gaseous Co(dmamp)3, dmamp: 1-dimethylamino-2-methyl-2-propoxo by r2SCAN-D4//PBE0-D3(BJ) (remark: a ground state's spin is unsure) => ΔE_T–Q (E_triplet − E_quintet) 9.3 kJ/mol, energy of the broken-symmetry singlet relative to the quintet 41.5 kJ/mol